Crystal  Case  Theory  Remark  log10(kf/s⁻¹) at 200 °C  log10(kf/s⁻¹) at 300 °C  log10(kf/s⁻¹) at 400 °C  log10 of the reverse rate constant in s⁻¹ at 300 °C, per site at unit coverages
acac-release step SiH₂OC(CH₃)(CHC(CH₃)(O))* ⟶ acac* + SiH₂* at the Mo(321) surface  acac: acetylacetonate  harmonic transition-state theory on r2SCAN+rVV10//rev-vdW-DF2  the same calculation in rev-vdW-DF2 missed its lab check on barriers  5.9  7.3  8.3  1.6
CH₃C(C)CHC* → CH₂C(C)CHC* + H* on Ru(0001)  -  harmonic transition-state theory on rev-vdW-DF2  this method missed its lab check on barriers  6.0  7.2  8.0  5.9